Relaxed structures from a DFT study of Al(N(CH3)2)Cl2 adsorbed on Al/Ru-terminated RuAl(110)

They can include metastable forms and reference structures, such as a clean host or a free molecule. Learned potentials proposed many of the starting structures, and made any amorphous part.

A slab (Al33C2Cl2H6NRu32), relaxed in rev-vdW-DF2 with the first 32 atoms held:
76
Lattice="10.3674 0 0 -3.4558 9.7744 0 0 0 22.5" pbc="T T F"
Ru 0.864 1.222 6
Al 3.456 1.222 6
Ru 6.048 1.222 6
Al 8.639 1.222 6
Al 0 3.665 6
Ru 2.592 3.665 6
Al 5.184 3.665 6
Ru 7.776 3.665 6
Ru -0.864 6.109 6
Al 1.728 6.109 6
Ru 4.32 6.109 6
Al 6.912 6.109 6
Al -1.728 8.553 6
Ru 0.864 8.553 6
Al 3.456 8.553 6
Ru 6.048 8.553 6
Al 0 0 8.116
Ru 2.592 0 8.116
Al 5.184 0 8.116
Ru 7.776 0 8.116
Ru -0.864 2.444 8.116
Al 1.728 2.444 8.116
Ru 4.32 2.444 8.116
Al 6.912 2.444 8.116
Al -1.728 4.887 8.116
Ru 0.864 4.887 8.116
Al 3.456 4.887 8.116
Ru 6.048 4.887 8.116
Ru -2.592 7.331 8.116
Al 0 7.331 8.116
Ru 2.592 7.331 8.116
Al 5.184 7.331 8.116
Ru 0.862 1.238 10.2
Al 3.454 1.215 10.224
Ru 6.055 1.222 10.211
Al -0.01 3.652 10.223
Ru 2.59 3.671 10.204
Al 5.183 3.666 10.19
Ru 7.777 3.659 10.211
Ru -0.862 6.108 10.211
Al 1.724 6.112 10.215
Ru 4.314 6.109 10.205
Al 6.917 6.113 10.224
Ru 6.032 8.549 10.2
Al -1.726 8.552 10.224
Ru 0.865 8.551 10.211
Al 3.465 8.567 10.223
Al 8.643 1.22 10.299
Al -3.447 9.768 12.207
Al 5.153 0.034 12.317
Al 1.773 2.421 12.306
Al 6.959 2.41 12.306
Ru 4.35 2.492 12.284
Ru 6.012 4.842 12.284
Ru 0.854 4.875 12.282
Al 3.422 4.911 12.341
Al 8.597 4.905 12.317
Ru -2.563 7.325 12.341
Al 0.017 7.319 12.349
Ru 2.6 7.344 12.282
Al 5.221 7.296 12.306
Ru -0.848 9.75 12.341
Ru -0.797 2.49 12.46
Ru 4.298 9.695 12.46
H 2.026 0.19 14.269
H 7.408 7.802 14.27
Al 9.164 0.851 14.467
Cl -0.984 2.973 15.043
Cl 3.782 9.707 15.043
C 1.491 0.399 15.296
C 7.036 8.238 15.297
N -3.291 9.66 15.303
H 1.521 1.489 15.425
H 6.02 7.845 15.431
H -2.645 7.789 16.034
H -1.312 9.68 16.034

A slab (Al33C2Cl2H6NRu32), relaxed in rev-vdW-DF2 with the first 32 atoms held:
76
Lattice="10.3674 0 0 -3.4558 9.7744 0 0 0 22.5" pbc="T T F"
Ru 0.864 1.222 6
Al 3.456 1.222 6
Ru 6.048 1.222 6
Al 8.639 1.222 6
Al 0 3.665 6
Ru 2.592 3.665 6
Al 5.184 3.665 6
Ru 7.776 3.665 6
Ru -0.864 6.109 6
Al 1.728 6.109 6
Ru 4.32 6.109 6
Al 6.912 6.109 6
Al -1.728 8.553 6
Ru 0.864 8.553 6
Al 3.456 8.553 6
Ru 6.048 8.553 6
Al 0 0 8.116
Ru 2.592 0 8.116
Al 5.184 0 8.116
Ru 7.776 0 8.116
Ru -0.864 2.444 8.116
Al 1.728 2.444 8.116
Ru 4.32 2.444 8.116
Al 6.912 2.444 8.116
Al -1.728 4.887 8.116
Ru 0.864 4.887 8.116
Al 3.456 4.887 8.116
Ru 6.048 4.887 8.116
Ru -2.592 7.331 8.116
Al 0 7.331 8.116
Ru 2.592 7.331 8.116
Al 5.184 7.331 8.116
Ru 0.857 1.225 10.207
Al 3.457 1.228 10.219
Ru 6.051 1.208 10.209
Al -0.015 3.647 10.231
Ru 2.586 3.673 10.209
Al 5.183 3.665 10.202
Ru 7.789 3.666 10.2
Ru -0.854 6.105 10.208
Al 1.731 6.113 10.217
Ru 4.316 6.111 10.208
Al 6.911 6.109 10.22
Al -1.729 8.549 10.197
Ru 0.866 8.551 10.207
Al 3.463 8.568 10.229
Ru 6.04 8.558 10.208
Al 8.635 1.224 10.298
Al 6.914 2.453 12.224
Al 5.143 0.023 12.327
Al 10.327 0.024 12.284
Al 1.755 2.417 12.313
Ru 4.312 2.481 12.302
Ru 0.859 4.87 12.29
Al 3.428 4.91 12.345
Ru 6.01 4.886 12.3
Al 8.606 4.902 12.306
Al 0.031 7.307 12.34
Ru 2.604 7.346 12.292
Al 5.222 7.319 12.317
Ru -2.562 7.356 12.293
Ru -0.881 9.735 12.286
Ru -0.82 2.5 12.507
Ru 4.255 9.738 12.468
Al 8.109 1.604 14.488
N -0.58 2.405 14.773
H 0.455 0.545 14.951
Cl 4.503 9.24 15.036
H 1.492 1.989 15.099
H -1.402 4.334 15.144
H 0.387 4.281 15.055
C 0.495 1.573 15.34
C -0.517 3.738 15.399
Cl 6.523 2.698 15.481
H 0.399 1.53 16.441
H -0.468 3.643 16.5
